At the B3LYP-D4/C-PCM level, the third transition state in the aqueous cleavage of the Ge-Si bond of Ge(OH)2-Si on an edge of a ten-atom cage cut from silicon and capped with H, as on a (100) face, with Si elsewhere (a cluster model of SiGe) by HF2⁻ (3 further explicit waters, etchant at 1 mol/L, associative path; at this point: 3 H transfers) shows a r(Ge–Si_leaving) of 4.184 Å and an imaginary frequency magnitude of 1496 cm^-1. At the B3LYP-D4/C-PCM level, the third transition state in the aqueous oxidation of the Ge-Si bond of Ge(OH)2-Si on an edge of a ten-atom cage cut from silicon and capped with H, as on a (100) face, with Si elsewhere (a cluster model of SiGe) by H2O2 (3 further explicit waters, etchant at 1 mol/L, multistep oxidation; at this point: Ge-O forms, O-O breaks and 2 H transfers) shows a r(Ge–Si_leaving) of 2.864 Å, an imaginary frequency magnitude of 360 cm^-1, a length of the partially formed Ge-O bond of 2.518 Å and an angle between the incoming and leaving groups at the reaction center of 37 °.